Calculated properties

Within HLE16, Cd2PbS2Se (P1) is found to have a hole mass (harmonic mean over directions) of 0.778 m_e.

Ba2AlNbO6 (P4/mmm) was studied in r2SCAN+rVV10, where its hole mass (harmonic mean over directions) equals 1.436 m_e.

Within r2SCAN+rVV10, H2Ba2SOI2 (Cm) (remark: doubtful) is found to have a hole mass (harmonic mean over directions) of 3.358 m_e.

AlGa3Se4F4 (P3m1) was studied in LDA, where its hole mass (harmonic mean over directions) equals 0.470 m_e.